| Formula | Symmetry | Theory | Remark | Result |
|---|---|---|---|---|
| Y6Bi3TeSe2 | C2/m | r2SCAN+rVV10 | - | C44 58.6 GPa; C55 58.2 GPa; C66 41.7 GPa; C15 -22.3 GPa; C25 23.0 GPa; C35 0.5 GPa |
| tetragonal InAu5Sr | I-4m2, tetragonal | r2SCAN meta-GGA | - | C11 129 GPa; C12 85.2 GPa; C13 71.7 GPa; C33 171 GPa; C44 12.3 GPa; C66 22.6 GPa |
| orthorhombic AuRhNiTi | Pmmm, orthorhombic | r2SCAN meta-GGA | - | C44 118 GPa; C55 138 GPa; C66 129 GPa |
| monoclinic Ga2Sr3Ba2 | C2/m, monoclinic | r2SCAN meta-GGA | - | C46 1.4 GPa |
| cubic IrRhTiHf | F-43m, cubic | r2SCAN meta-GGA | elastically unstable | C11 164 GPa; C12 227 GPa; C44 39.0 GPa |
| monoclinic SnAg2BaF8 | P2/m, monoclinic | r2SCAN meta-GGA | - | C11 67.7 GPa; C12 36.4 GPa; C13 28.7 GPa; C22 116 GPa; C23 36.2 GPa; C33 60.1 GPa |
| triclinic Sn4AuAs2 | P-1, triclinic | r2SCAN+rVV10 | - | C11 74.7 GPa; C12 50.7 GPa; C13 50.5 GPa; C22 84.2 GPa; C23 44.0 GPa; C33 80.9 GPa |
| monoclinic IrSnSe4 | C2/m, monoclinic | r2SCAN+rVV10 | - | C44 39.1 GPa; C55 13.1 GPa; C66 9.3 GPa; C15 2.3 GPa; C25 -7.2 GPa; C35 -17.0 GPa |
| Sr2SnSeS3 | Ama2 | r2SCAN+rVV10 | - | C11 52.9 GPa; C12 24.0 GPa; C13 32.2 GPa; C22 47.0 GPa; C23 12.6 GPa; C33 76.6 GPa |
| trigonal ordered MoTe0.5S1.5 | P3m1, trigonal | r2SCAN+rVV10 | - | C11 204 GPa; C12 49.8 GPa; C13 11.1 GPa; C33 51.4 GPa; C44 16.2 GPa; C14 0.1 GPa |
| orthorhombic AlGaBa3Si2 | Imm2, orthorhombic | r2SCAN meta-GGA | - | C44 22.7 GPa; C55 13.6 GPa; C66 34.3 GPa |
| orthorhombic Ga10NiNd3 | Pmmm, orthorhombic | r2SCAN meta-GGA | - | C44 58.1 GPa; C55 63.5 GPa; C66 53.5 GPa |
| tetragonal Zn5AuPd2 | I4/mmm, tetragonal | r2SCAN meta-GGA | - | C11 186 GPa; C12 87.1 GPa; C13 124 GPa; C33 139 GPa; C44 61.6 GPa; C66 26.8 GPa |
| YIr2Ge2 | P4/nmm | r2SCAN meta-GGA | - | C11 236 GPa; C12 141 GPa; C13 143 GPa; C33 258 GPa; C44 54.7 GPa; C66 54.5 GPa |
| trigonal ordered Ba1.5Ca0.5GeO3 | P-3m1, trigonal | r2SCAN meta-GGA | - | C11 144 GPa; C12 46.5 GPa; C13 38.4 GPa; C33 134 GPa; C44 37.3 GPa; C14 -6.7 GPa |
| rhombohedral ordered ScHf0.75Ti0.25N2 | R-3m, rhombohedral | r2SCAN meta-GGA | - | C11 492 GPa; C12 116 GPa; C13 125 GPa; C33 481 GPa; C44 188 GPa; C14 -8.2 GPa |
| BaTa2Nb2O6 | P4/mmm | r2SCAN meta-GGA | - | C11 490 GPa; C12 106 GPa; C13 115 GPa; C33 331 GPa; C44 109 GPa; C66 128 GPa |
| AgAlSi2O6 | C2/c | r2SCAN meta-GGA | - | C46 15.3 GPa |
| ε-InNi | - | r2SCAN meta-GGA | - | C11 204 GPa; C12 91.3 GPa; C13 60.7 GPa; C33 227 GPa; C44 50.4 GPa |
| tetragonal RhCa2H5 | I4mm, tetragonal | r2SCAN meta-GGA | - | C11 99.2 GPa; C12 35.3 GPa; C13 23.8 GPa; C33 114 GPa; C44 35.5 GPa; C66 50.7 GPa |
| rhombohedral Ti4C3P | R-3m, rhombohedral | r2SCAN meta-GGA | - | C11 419 GPa; C12 123 GPa; C13 126 GPa; C33 404 GPa; C44 175 GPa; C14 -8.8 GPa |
| CuNb2O6 | P-1 | r2SCAN meta-GGA | - | C11 236 GPa; C12 90.9 GPa; C13 74.1 GPa; C22 209 GPa; C23 87.6 GPa; C33 168 GPa |
| monoclinic SbAsTe3 | C2/m, monoclinic | r2SCAN+rVV10 | - | C44 33.8 GPa; C55 16.6 GPa; C66 9.8 GPa; C15 -6.5 GPa; C25 9.5 GPa; C35 0.2 GPa |
| hexagonal Al3Ru2NiU3 | P-62m, hexagonal | r2SCAN meta-GGA | - | C11 191 GPa; C12 85.3 GPa; C13 108 GPa; C33 215 GPa; C44 62.0 GPa |